DFT results

Formula	Method	Highest zone-center phonon frequency with LO-TO splitting [cm^-1]
corundum-type Ta₂Mg₄O₉	RPBE	773